{"formula": "GaB₄P₅", "sg": "Imm2, no. 44", "case": "V_B× center (site 2 of 2), cell size N_atoms = 30", "xc": "DFT (r2SCAN)", "mean outward shift of the defect site's first shell of neighbours [Å]": -0.028, "largest shift of a host atom [Å]": 0.222}
{"formula": "Hf₃TiP₄", "sg": "P3m1, no. 156", "xc": "DFT (PBEsol)", "remark": "without LO-TO splitting", "highest zone-center phonon frequency [cm⁻¹]": 404}
{"formula": "TaPtS₂Se₂", "sg": "P3m1, no. 156", "case": "V_Se× center (next to 3 Pt), cell size N_atoms = 24", "xc": "r2SCAN+rVV10", "mean outward shift of the defect site's first shell of neighbours [Å]": -0.036, "largest shift of a host atom [Å]": 0.135}
{"formula": "Y₄TeS₄", "sg": "P1̄, no. 2", "xc": "DFT (r2SCAN)", "volume [Å³ per atom]": 25.8}
{"formula": "ScTeI", "sg": "P3m1, no. 156", "case": "Te_I× center, vs. pure elements, 27 atoms/cell", "xc": "rVV10", "formation energy [eV]": 1.62}
{"formula": "In₂NP", "sg": "Cm, no. 8", "case": "V_P× center (site 2 of 3), cell size N_atoms = 36", "xc": "DFT (r2SCAN)", "mean outward shift of the defect site's first shell of neighbours [Å]": -0.141, "largest shift of a host atom [Å]": 0.441}
{"formula": "Sc₃CP", "sg": "Cmcm, no. 63", "case": "(110) surface, d_slab = 6.6 Å", "xc": "DFT (PBEsol)", "surface energy [J/m²]": 1.85}
{"formula": "La3Pt3Ge", "sg": "P-1", "xc": "MS0", "density of states within about 0.4 eV of the Fermi level [states/eV per atom]": 0.695}